Simulation summary

Task: estimate the DFT (r2SCAN) result for an O atom (neighbours Zn at 1.98 Å (which has 4 O), Zn at 2.03 Å (4 O), In at 2.11 Å (3 O), In at 2.34 Å (5 O); 3.35 Å from the defect) at an O vacancy with one H 2.7 Å away (charge 0; as H on metal; the missing O was bonded to 1 In and 2 Zn; the metals nearest to the vacant site are In at 1.7 Å, Zn at 2.2 Å, Zn at 2.5 Å, Zn at 2.6 Å and Zn at 3.1 Å) in amorphous In-Zn oxide (In:Zn = 1:5) (remark: a learned potential made the glass; this form is never the stable one in HSE06).
Answer: net s spin on the atom (in its PAW sphere) 0.002 electrons and net p spin on the atom (in its PAW sphere) 0.051 electrons

Task: estimate the hybrid DFT (HSE06) result for Ti_Hf–Mg_Hf in polar orthorhombic HfO2 (space group Pca21) (most stable geometry for each charge state) (remark: the pair may not be bound; not checked against measurements).
Answer: relaxation volume (charge -3, Fermi level at the valence band top) 3.6 Å³ and relaxation volume (charge -3, Fermi level at the conduction band bottom) -0.6 Å³

Q: What does DFT (r2SCAN) give for Fe_Si at the Si core of the Lomer edge dislocation in SiC (space group F-43m) (Burgers vector 1/2⟨110⟩, line along ⟨110⟩, glide plane (001), core structure: 5/7 ring, one defect per 12.3 Å of line) (remark: not checked against measurements; the crystal between the cell's cores is strongly sheared)?
A: The transition level above the bulk valence band (+1/0, at the core) is 0.41 eV, the transition level above the bulk valence band (0/-1, at the core) is 1.01 eV, the transition level above the bulk valence band (+1/0, in the bulk) is 0.65 eV and the transition level above the bulk valence band (0/-1, in the bulk) is 0.93 eV.

Task: estimate the TASK on r²SCAN+rVV10 geometries result for Sn-doped γ-InSe (space group R3m), 2% Sn on the In sublattice, 3.4×10²⁰ cm⁻³ (bulk layered crystal, periodic array of neutral dopants, site beside 3 Se and 1 In (in its layer's upper half, along z), at the undoped r2SCAN+rVV10 lattice, site symmetry m, no spin-orbit coupling) (remark: not checked against measurements; another form is close in energy, and other methods may prefer it).
Answer: band velocity relative to the undoped band's (corrected for the array's band folding, conduction band, at the level that one electron per dopant would reach) 0.96, spectral weight kept by the unfolded band (conduction band, at the level that one electron per dopant would reach) 93 %, share of the band on Sn (conduction band, at the level that one electron per dopant would reach) 2.4 % and share of the band on the replaced atom before doping (conduction band, at the level that one electron per dopant would reach) 0.8 %

Q: What does RPBE on rescaled r²SCAN geometries give for a free-standing [110] nanowire (d = 0.48 nm) of Ta2Si (tantalum silicide) (space group I4/mcm) (10 atoms/cell, cell formula Ta6Si4) (remark: not checked against measurements)?
A: The excess energy over the bulk crystal (0 K, surplus atoms referred to diamond Si) is 1.906 eV/atom and the excess energy per nominal surface area (0 K, surplus atoms referred to diamond Si) is 2.26 J/m².

Q: What does RPBE on rescaled rev-vdW-DF2 geometries give for interstitially dissolved N in the subsurface region of IrAl(110) terminated by Al and Ir (most favorable subsurface site in the top 2.15 Å for the most weakly adsorbed atom at a coverage of 5.9 N atoms per nm² (3 per supercell), the rest left on the surface) (remark: the same calculation in rev-vdW-DF2 missed its lab check on pure metals; the layer reconstructs the surface, and other reconstructions may be lower; reference state: metastable, as a structure with two adatoms bonded lies lower)?
A: The energy relative to N on the surface is 1.11 eV.

Q: What does RPBE on rescaled rev-vdW-DF2 geometries give for a single niobium atom in place of Si in the top plane of the Si/Ti-terminated C54 TiSi2 (131) surface (lattice constants ordered a < b < c) (remark: the same calculation in rev-vdW-DF2 missed its lab check on pure metals)?
A: The substitution energy (Nb taken from solid Nb, Si returned to solid Si) is 1.36 eV and the segregation energy (from the like site 4.6 Å deep, negative if this site is favored) is -0.06 eV.

Task: estimate the rev-vdW-DF2 result for the step cyclo[C(CH3)CH(O)CHCHCH]* → (C5H4CH3)* + O* on Ir(100).
Answer: C-O distance in the transition state (breaking bond) 1.92 Å, magnitude of the transition state's imaginary frequency (rigid slab) 375 cm-1, net Bader charge on the adsorbate in the transition state -0.73 e and zero-point correction to the forward barrier -0.10 eV

Task: estimate the r²SCAN with half a core hole result for an O atom (neighbours Ga at 1.84 Å (which has 4 O), Ga at 1.94 Å (6 O), Ga at 2.02 Å (6 O), Ga at 2.22 Å (5 O)) in amorphous Ga2O3 (pristine, quenched model 8, 1 eV broadening, energies calibrated against the measured ZnO peak) (remark: such values missed their lab check; a learned potential made the glass).
Answer: onset of the O K-edge absorption (where the cross-section reaches 0.25 Mb) 533.26 eV, centroid of the O K-edge absorption (over 528 to 548 eV) 539.74 eV, peak energy of the O K-edge absorption (1st of 3 peaks) 535.7 eV, peak energy of the O K-edge absorption (2nd of 3 peaks) 539.9 eV and peak energy of the O K-edge absorption (3rd of 3 peaks) 543.2 eV

Task: estimate the HSE06 (relaxed in HSE06) result for the F_O defect in a-In-Ga-O (In/Ga = 3/1) (O site with Ga–O = 1.91 Å and In–O = 2.20, 2.21, 2.33 Å before defect formation) (remark: a learned potential made the glass; not checked against measurements; one site in one model; includes a lasting rearrangement of the glass).
Answer: Fermi level, counted upwards from the conduction band minimum, at which the ion takes two electrons and parts into a neutral O vacancy and a distant ion (charge +1) 0.95 eV

Q: What does binary-encounter-Bethe (BEB) theory on G0W0 levels//ωB97X-D3(BJ) give for gaseous InBr3(PMe3) (name: tribromo(trimethylphosphine)indium) (remark: not checked against measurements)?
A: The electron energy at the peak of the ionization cross section is 65 eV.

Q: What does DFT (PBEsol) give for 2D α-In2Se3-like GaInSSe2 with the bottom-to-top atomic sequence Se-Ga-S-In-Se (coherent reversal path at constant lattice, polar (tetrahedral site at bottom) form) (remark: not checked against measurements)?
A: The switching barrier (from the polar form) is 491.36 meV per 5-atom cell and the switching barrier (back from the reversed form) is 9.32 meV per 5-atom cell.

Task: estimate the LAK with a full core hole on r²SCAN geometries result for an O atom (neighbours Ga at 1.80 Å (which has 4 O), Ga at 1.84 Å (3 O); 2.34 Å from the defect) at an O vacancy (charge 0; the missing O was bonded to 3 Ga; nearest metals Ga at 1.2 Å, Ga at 1.7 Å, Ga at 2.6 Å, Ga at 3.1 Å and Ga at 3.1 Å) in amorphous Ga-Zn oxide (Ga:Zn = 5:1) (1 eV broadening, energy scale calibrated to ZnO's measured peak) (remark: not checked against measurements; a learned potential made the glass; includes a lasting rearrangement of the glass).
Answer: peak cross-section of the O K-edge absorption (1st of 4 peaks) 0.84 Mb, peak cross-section of the O K-edge absorption (2nd of 4 peaks) 0.95 Mb, peak cross-section of the O K-edge absorption (3rd of 4 peaks) 0.45 Mb and peak cross-section of the O K-edge absorption (4th of 4 peaks) 0.41 Mb

Task: estimate the LAK with a full core hole on r²SCAN geometries result for the mean spectrum of 64 random O atoms in amorphous InGaZnO4 generated with a cooling rate of 3 K/ps (free of defects, 1 eV spectral broadening, measured ZnO peak used as the energy calibration standard) (remark: not checked against measurements; a learned potential made the glass).
Answer: peak cross-section of the O K-edge absorption (the only peak) 0.95 Mb

Task: estimate the r²SCAN+rVV10 result for Nb(110) slab, initially bare, with Br surface coverage of 1.1 atoms per square nanometre (0.92 nm² supercell) (remark: from a provisional projection).
Answer: mean Br-Nb ICOHP (added Br bonded to 4 Nb) -1.66 eV and mean Br-Nb bond order ICOBI (added Br bonded to 4 Nb) 0.26

Q: What does hybrid DFT (HSE06) give for N_O–Hf_Si in α-quartz SiO2 (charge +1, spin 1, about C1 symmetry, nucleus: N with 1 Si at 1.81 Å and 1 Hf at 2.33 Å, part of the defect and with the most spin)?
A: The principal ¹⁴N hyperfine value (smallest in size) is -21.7 MHz, the principal ¹⁴N hyperfine value (middle in size) is 44.5 MHz, the principal ¹⁴N hyperfine value (largest in size) is 45.1 MHz and the core-polarization part of the isotropic ¹⁴N hyperfine coupling is -44.1 MHz.

Task: estimate the hybrid DFT (HSE06) result for Te_Si–Se_Si in diamond cubic Si (overall spin moment 1 μB when the defect charge is +1, 0 μB when it is 0) (remark: depends on the cell's size; from an extrapolated curve; such barriers missed their lab check, and real ones can be far lower).
Answer: classical capture barrier from the configuration-coordinate curves (electron capture at charge +1) 0.18 eV

Q: What does DFT (r2SCAN) give for Hf0.5Zr0.5O2:Y,Mo (12.5 and 6.25 cat%, respectively) in the monoclinic P21/c phase (zero external stress, random alloy modelled by one Hf13Zr13Y4Mo2O64 SQS) (remark: not checked against measurements)?
A: The energy relative to the polar Pca21 phase is -35.7 meV per formula unit.

Q: What does HSE06-D3(BJ)//r²SCAN+rVV10 give for the reaction Cl* → Cl(g) (desorption of a radical) at a surface Ga atom on otherwise clean GaAs(110) surface (an adjacent As free of adsorbates, cell area 1.35 nm²) (remark: not checked against measurements; its electronic state is in doubt)?
A: The desorption energy is 2.44 eV.

Task: estimate the ωB97M-V//ωB97X-D3(BJ) result for the gas-phase ligand exchange BBr3 + TiCl4 → BBr2Cl + TiBrCl3 (remark: not checked against measurements).
Answer: transition-state enthalpy at 298 K (relative to the separated reactants, singlet path, step 1 of 2) 33.5 kJ/mol

Task: estimate the ωB97M-V/SMD//B3LYP-D4 result for intermediate II of the aqueous-phase hydrolysis of Si–O in Si(OH)2F–OSi(OH)3 (SiO2 cluster) (2 further explicit waters, in pure water, associative path; at this point: adduct).
Answer: Si-O Wiberg bond order (bond to the leaving group) 0.55, intrinsic atomic orbital charge on the central Si 1.92 e and intrinsic atomic orbital charge on the leaving O -1.04 e

Task: estimate the DFT (r2SCAN) result for a-In-Hf-O (In:Hf = 5:1) containing an H_i defect (charge -1, H coordinated by 2 In (1.77 Å, 1.99 Å), nearest-neighbour O of H at 2.33 Å) (remark: a learned potential made the glass; this method's wavenumbers just missed their lab check).
Answer: highest harmonic wavenumber of H 1695 cm-1 and Bader charge of H -0.43 e

Task: estimate the PBEsol on r²SCAN geometries result for vacancy-assisted Re migration in Ni-Al compound NiAl (space group Pm-3m) (Al-site substitutional–vacancy pair, vacancy also on the Al site) (remark: not checked against measurements; an upper bound; activation energies built on it missed their lab check).
Answer: migration barrier (in all three dimensions) 2.33 eV and top of the highest hop in which the guest moves (above the lowest guest-vacancy pair) 1.71 eV

Q: What does hybrid DFT (HSE06) give for C on N's site next to C on N's site in wurtzite AlN (space group P63mc) (charge -1, spin 1/2, about Cs symmetry, nucleus: Al with 3 N at 1.90 to 1.91 Å and 1 C at 1.96 Å, 4.71 Å from the atom with the most spin) (remark: the isotropic part lacks core polarization)?
A: The isotropic ²⁷Al hyperfine coupling a is 65.8 MHz and the axial ²⁷Al hyperfine coupling b (A∥ = a + 2b) is 10.3 MHz.

Q: What does DFT (r2SCAN) give for a Ga atom (bonded to 4 O; 3.17 Å from the defect) at an O vacancy with one H 3.5 Å away (charge -1; as H on metal; the missing O was bonded to 2 Ga and 1 Zn; the metals nearest to the vacant site are Ga at 1.3 Å, Ga at 1.8 Å, Zn at 2.1 Å, Ga at 3.2 Å and Ga at 3.5 Å) in amorphous Ga-Zn mixed oxide with a molar Ga-to-Zn ratio of 2:1 (remark: not checked against measurements; a learned potential made the glass; metals trap two of the electrons; without the cell's charged background, about 0.2 eV higher per unit of positive charge; with the core hole its sign may differ)?
A: The initial-state Ga 1s binding-energy shift (relative to its element's mean in the defect-free film) is 0.19 eV and the initial-state Ga 1s binding-energy shift (relative to the same atom without the defect) is -0.14 eV.

Q: What does DFT (PBEsol) give for in-plane C diffusion in the Σ5 (310)/[001] symmetric tilt GB of BCC W (remark: the same calculation in r2SCAN missed its lab check)?
A: The energy of the substitutional C above the most stable state of C there is 2.59 eV and the energy of the interstitial C above the most stable state of C there is 0.00 eV.

Q: What does binary-encounter-Bethe (BEB) theory on G0W0 levels//ωB97X-D3(BJ) give for gaseous FeBr(CO)2 (name: bromodicarbonyliron) (remark: not checked against measurements; a ground state's spin is unsure)?
A: The total electron-impact ionization cross section at 50 eV is 12.8 Å², the total electron-impact ionization cross section at 70 eV is 13.9 Å², the total electron-impact ionization cross section at 100 eV is 13.9 Å², the total electron-impact ionization cross section at 200 eV is 11.7 Å², the total electron-impact ionization cross section at 500 eV is 7.36 Å² and the total electron-impact ionization cross section at 1000 eV is 4.60 Å².

Task: estimate the r²SCAN+rVV10 result for a wurtzite-phase Zn0.67Mg0.33O (0001) layer between two grounded N-terminated ZrN (111) contacts (t_FE = 8 cation layers, ordered alloy (minority-cation zigzag chains), B1-ZrN strained to match the FE, single domain, abrupt electrode/FE interfaces) (remark: not checked against measurements; an electrode reconstructed; a band edge is near the Fermi level in r2SCAN+rVV10, so carriers may spill into the film).
Answer: out-of-plane polarization in the film's middle as a share of the bulk's 98 %

Task: estimate the ωB97X-D3(BJ) result for the protolytic elimination of CH4 from Ta(CH3)3Cl2 + CH3OH to form Ta(CH3O)(CH3)2Cl2 in the gas phase.
Answer: Ta-C distance (reacting bond in the first reactant) 2.14 Å, Ta-C Mayer bond order (reacting bond in the first reactant) 1.10, Hirshfeld charge on the Ta in the first reactant 0.68 e, H-O distance (reacting bond in the second reactant) 0.96 Å and H-O Mayer bond order (reacting bond in the second reactant) 0.98

Q: What does optB86b-vdW give for 6-layer MoS2 with the layer registry AbA/BcB/AbA/CaC/BcB/CaC (site order: bottom to top, uppercase = anion) (remark: not checked against measurements)?
A: The lattice constant (fixed at the lone layer's) is 3.161 Å, the electrostatic potential step (vacuum above minus below) is 59.8 mV and the out-of-plane 2D polarization (positive upward) is 0.529 pC/m.

Task: estimate the BEEF-vdW on rev-vdW-DF2 geometries result for an ordered monolayer of the phosphonic acid C6H7O3P (R-PO(OH)2 → RPO3H* + ½ H2, R = phenyl) on bare TiC(100) surface (3.57 × 10¹⁴ molecules/cm², 1 per cell) (remark: this kind of calculation missed its lab check; such changes were mostly too negative).
Answer: change in work function on coating -0.32 eV

Task: estimate the rev-vdW-DF2 result for Si3H8* → SiH3SiH2SiH2* + H*, Ni/Si-terminated NiSi(111), 1.3 iPr-amd nm⁻² precoverage (1.54 nm² cell, iPr-amd: N,N'-diisopropylacetamidinate) (remark: this method missed its lab check on clean surfaces' barriers; getting through the layer probably has a higher barrier; the clean surface's cell may differ in width).
Answer: energy of the transition state less that on the clean surface, both relative to the gas 0.19 eV